| Crystal | Space group | Theory | Bulk modulus B [GPa] |
|---|---|---|---|
| Y3RuGe2 | Pnma | PBEsol | 82 |
| Zr₄Al₃C₆ | #194 | r2SCAN | 209 |